Calculated properties

compound & space group & functional & mean Pd 3d5/2 binding energy with a core hole [eV] & range of the Pd 3d5/2 binding energies over the sites [eV] \\
\hline
Sc2PdGe3 & P63/mmc & r²SCAN, with a core hole & 337.23 & 0.00 \\